Crystal  Symmetry  System  Functional  Remark  Density of states within about 0.2 eV of the Fermi level [states/eV per atom]
Hf3SSe2Te3  P3m1  -1.5% biaxial strain in the (0001) plane  MN12-SX  -  0.129
CuAl7  P4/mmm  -  BEEF-vdW  doubtful  0.362
Sr3Ga2SnPb  Imm2  -  LDA  -  0.319
NiCuIn4  P4/mmm  -  HSE06  -  0.296